{"compound": "the aqueous oxidation of the Si-Si bond of SiH(OH)2-SiH3 (a cluster model of silicon) by ClO⁻", "system": "3 further explicit waters, etchant at 1 mol/L, an alternative to the lowest path found, one-step oxidation", "method": "ωB97M-V/C-PCM//B3LYP-D4", "remark": "this method missed its lab check; rough, as a constrained structure stands in for a saddle; only the oxidant's O transfer was searched, and its Cl transfer may be much faster", "effective activation Gibbs energy at 25 °C (maximum rise above the lowest preceding minimum, reactants included) [kJ mol⁻¹]": 40.8}
{"compound": "ordered ZnSe0.25S0.75", "space_group": "#215", "system": "As_i, atomically ordered alloy", "method": "DFT-r2SCAN", "remark": "the spin is unsure; a lower state may be missing", "number of unpaired spins in charge state +1": 0.0, "number of unpaired spins in charge state 0": 1, "number of unpaired spins in charge state -1": 0.0, "As local moment for q = 0 (PAW sphere) [Bohr magnetons]": 0.36}
{"compound": "α-quartz SiO2(0001) with 9.7 geminal silanols per nm²", "system": "band of the bend of OH bonded to Si (mixed with the antisymmetric Si-O stretch of OH bonded to Si; 6 modes per cell) at the reacting site before the step O-H* + HfCl4 → O-HfCl3* + HCl, 1.4 nm² cell", "method": "DFT-PBEsol", "remark": "not checked against measurements; rough, from few k-points", "in-plane infrared intensity I_x + I_y per cell [km/mol]": 450}
{"compound": "Ni_Ta defect at a depth of 0.9 Å in N-terminated ε-TaN(10-11)", "method": "rev-vdW-DF2", "remark": "a host atom moved far off its site", "vertical offset of Ni above the highest atoms of the clean substrate [angstrom]": -1.33, "Ni off-centering distance [angstrom]": 0.50, "minimum Ni–N interatomic distance [angstrom]": 1.94, "minimum Ni–Ta interatomic distance [angstrom]": 2.56, "Bader charge on Ni [e]": 0.08, "maximum atomic displacement d_max in the host [angstrom]": 1.23}
{"compound": "wurtzite AlN", "system": "H_i–B_Al pair, total magnetic moment 1 μB for q = 0 and 0 μB for q = -1, metastable configuration at q = -1", "method": "HISS + one-dimensional multiphonon theory with HSE06 coupling", "remark": "one charge is never the lowest (negative U); such values missed their lab check badly, and real capture can be far faster", "electron trapping cross-section at 300 K, direct multiphonon mechanism, trap charge 0 before capture [cm²]": 1.9e-14}
{"compound": "4H-SiC", "system": "Ga_Si–Be_Si pair, 4H polytype, q = 0, S = 1/2, Si(h)–Si(h) sites, near-C1 symmetry", "method": "r2SCAN on HSE06 geometries", "remark": "not fully relaxed; probably depends on the cell's size", "total beryllium spin population [electrons]": 0.02, "total carbon spin population [electrons]": 0.95, "total gallium spin population [electrons]": 0.00, "total silicon spin population [electrons]": 0.02}
{"compound": "exit-channel complex of the gas-phase TaCl5 + GeH3 → TaCl4 + GeH3Cl abstraction", "system": "multiplicity: doublet", "method": "ωB97X-D3(BJ)", "ΔS with respect to the free reactants at 298 K and 1 bar [J/(mol K)]": -127.7, "net charge of the first reactant fragment from Hirshfeld population analysis [e]": -0.25, "spin density summed over the first reactant's atoms": 0.99}
{"compound": "the reaction O2* → 2 O* on Rh(211) precovered with 1.7 (MeCp) per nm²", "system": "1.78 nm² cell", "method": "harmonic transition-state theory on r2SCAN+rVV10//rev-vdW-DF2", "remark": "the same calculation in rev-vdW-DF2 missed its lab check on clean surfaces' barriers; the layer rearranges into a lower form than its reference; it may split as it lands; the layer has a lower arrangement that the search missed; counts from the reactant's rearranged layer; the top may be too high, as its layer is in a higher form than the reactant's; the slab's lower magnetic state isn't used", "log10(k_1/s⁻¹), forward step, T = 200 °C": 10.3, "log10(k_1/s⁻¹), forward step, T = 300 °C": 10.8, "log10(k_1/s⁻¹), forward step, T = 400 °C": 11.1}
{"compound": "monoclinic HfO2", "space_group": "P21/c", "system": "Tc on Hf's site, charge -2, spin 1/2, about C1 symmetry, nucleus: O with 2 Hf at 2.00 to 2.03 Å and 1 Tc at 2.07 Å, 2.07 Å from the atom with the most spin", "method": "DFT-HSE06", "smallest-magnitude principal value of the ¹⁷O hyperfine tensor [MHz]": 4.71, "¹⁷O A-tensor eigenvalue of intermediate magnitude [MHz]": -6.70, "¹⁷O A-tensor eigenvalue of largest magnitude [MHz]": 7.01, "A_iso^core(¹⁷O) [MHz]": 1.86}
{"compound": "a regular Si-Si bond with added Cl near the interface of SiO2 on Si0.75Ge0.25(001) strained to Si", "system": "1.6 Å into the Si0.75Ge0.25 from interface 1", "method": "TASK", "remark": "one site in one model; shallow levels aren't counted; the passivant doesn't stay bonded at the defect; the defect moves or rebonds away from this site; its depth differs with its charge", "q(E_F = E_VBM), Si0.75Ge0.25 [e]": 0.00, "stable charge q at the Si0.75Ge0.25 conduction-band edge Fermi level position [e]": -1}
{"compound": "otherwise hydrogen-terminated Si(110) surface", "system": "reaction Si2H6(g) → Si2H5* + H* (dissociative adsorption) at two top atoms that face each other across a trough (bare Si and bare Si), cell cross-section 1.25 nm² parallel to the surface", "method": "r2SCAN+rVV10", "remark": "this method missed its lab check on barriers; a barrierless path may exist", "E_a (relative to the adsorbed state) [eV]": 0.15, "apparent activation energy (TS relative to the separated reactants) [eV]": -0.11, "energy barrier of the reverse step [eV]": 2.35, "energetic span of the reaction path (largest rise from any state to a later one) [eV]": 0.15}
{"compound": "Si2N2O", "space_group": "Cmc21", "system": "C on N's site next to N on O's site, charge +1, spin 1/2, about C1 symmetry, nucleus: Si with 4 N at 1.69 to 1.87 Å, 1.87 Å from the atom with the most spin", "method": "DFT-HSE06", "remark": "the isotropic part lacks core polarization", "²⁹Si HFC A_xx (principal value of smallest magnitude) [MHz]": 13.4, "²⁹Si A-tensor principal component of second-largest magnitude [MHz]": 14.7, "largest-magnitude principal value of the ²⁹Si hyperfine tensor [MHz]": 16.0}
{"compound": "elementary step SiH4* → SiH3* + H* on the Pt-precovered (17.7 per nm²) Si-terminated PtSi(011) surface, axes b < a < c", "system": "1.58 nm² of surface per periodic cell", "method": "harmonic transition-state theory on rev-vdW-DF2", "remark": "this method missed its lab check on clean surfaces' barriers; a bond is so stretched that an adsorbate may be little more than its pieces; the saddle has no imaginary mode on a rigid slab", "300 °C reverse rate constant per site at unit coverages, log10(k/s⁻¹)": -3.8}
{"compound": "bixbyite In2O3", "system": "Te_O, total magnetic moment 1 μB for q = +3 and 0 μB for q = +2, metastable configuration at q = +2", "method": "DFT-HSE06", "remark": "it has rearranged away from the named sites; one charge is never the lowest (negative U); such energies were too low in their lab check", "vertical photoionisation energy for electron release from charge state +2 [eV]": 1.99}
{"compound": "IrO2 (iridium oxide)", "space_group": "#136", "system": "interstitial P (P_i) diffusion", "method": "PBEsol on rescaled r2SCAN geometries", "remark": "not checked against measurements; reaching this path from the most stable site may cost more", "activation barrier for 3D migration neglecting zero-point vibrational energy [eV]": 2.76, "ZPE-corrected 3D migration barrier (ZPE from r2SCAN) [eV]": 2.72}
{"compound": "interstitial C near the interface of nitrided SiO2 on 4H-SiC(11-20)", "system": "0.9 Å into the 4H-SiC from interface 2, bonded to 1 O at charge +2, bonded to 1 N + 3 Si at charge -2", "method": "DFT-r2SCAN", "remark": "one site in one model; the same calculation in HSE06 missed its lab check", "(+1/0) charge transition level above the VBM of 4H-SiC [eV]": 0.70, "(0/-1) charge transition level above the VBM of 4H-SiC [eV]": 2.38}